{"formula": "α-Al2O3", "case": "H_{i}–N_{O} center, charge +1, C1 symmetry, atom: the defect's N, with 1 H and 4 Al as neighbours", "xc": "DFT-r2SCAN", "on-site force constant (stiffest axis, with all other atoms held) [eV/Å²]": 41.1, "on-site force constant (middle axis, with all other atoms held) [eV/Å²]": 21.1, "on-site force constant (softest axis, with all other atoms held) [eV/Å²]": 11.1}
{"formula": "alpha-quartz SiO2", "sg": "P3221", "case": "H_{i}–F_{i} center, charge 0, C1 symmetry, atom: the defect's H, with 1 O as neighbours", "xc": "DFT-r2SCAN", "on-site force constant (stiffest axis, with all other atoms held) [eV/Å²]": 47.0, "on-site force constant (middle axis, with all other atoms held) [eV/Å²]": 3.46, "on-site force constant (softest axis, with all other atoms held) [eV/Å²]": 0.78, "harmonic zero-point energy with H less that with D [meV]": 88}
{"formula": "diamond cubic Si", "sg": "Fd-3m", "case": "Pt on Si's site next to interstitial O, charge -1, Cs symmetry, atom: the defect's O, with 2 Si as neighbours", "xc": "DFT-r2SCAN", "on-site force constant (stiffest axis, with all other atoms held) [eV/Å²]": 59.6, "on-site force constant (middle axis, with all other atoms held) [eV/Å²]": 1.54, "on-site force constant (softest axis, with all other atoms held) [eV/Å²]": 1.10}
{"formula": "4H-SiC", "sg": "P63mc", "case": "C_{i}–Al_{Si} center, 4H polytype, charge +1, Cs symmetry, atom: the defect's C, with 1 C, 1 Si and 1 Al as neighbours", "xc": "DFT-r2SCAN", "on-site force constant (stiffest axis, with all other atoms held) [eV/Å²]": 79.3, "on-site force constant (middle axis, with all other atoms held) [eV/Å²]": 15.7, "on-site force constant (softest axis, with all other atoms held) [eV/Å²]": 6.80}
{"formula": "monoclinic HfO2", "case": "H_{i}–N_{O} center, charge 0, at a 3-fold site of O, C1 symmetry, atom: the defect's N, with 1 H, 3 Hf and 2 O as neighbours", "xc": "DFT-r2SCAN", "on-site force constant (stiffest axis, with all other atoms held) [eV/Å²]": 42.1, "on-site force constant (middle axis, with all other atoms held) [eV/Å²]": 28.0, "on-site force constant (softest axis, with all other atoms held) [eV/Å²]": 15.2}
{"formula": "β-Si3N4", "case": "Ge_{Si}–C_{Si} center, charge -2, C1 symmetry, atom: the defect's C, with 3 N and 1 Si as neighbours", "xc": "DFT-r2SCAN", "remark": "further local modes may be missing", "on-site force constant (stiffest axis, with all other atoms held) [eV/Å²]": 31.4, "on-site force constant (middle axis, with all other atoms held) [eV/Å²]": 29.1, "on-site force constant (softest axis, with all other atoms held) [eV/Å²]": 19.9}